Simulation summary

Formula, System, Functional, Remark, Harmonic wavenumber (intensity-weighted mean) [cm-1]
OH-terminated α-cristobalite SiO2(101) with 4.9 single Si-OH groups per nm², "band of the Si-O stretch of OH bonded to Si (2 modes per cell) at the reacting site after the step O-HfCl3* + NH3 → O-HfCl2(NH2)* + HCl (earlier: HfCl4 binds at O-H and loses Cl as HCl), 1.6 nm² cell", DFT-PBEsol, such values missed their lab check in r2SCAN+rVV10; another conformer than in r2SCAN+rVV10; the product may have lower forms, 962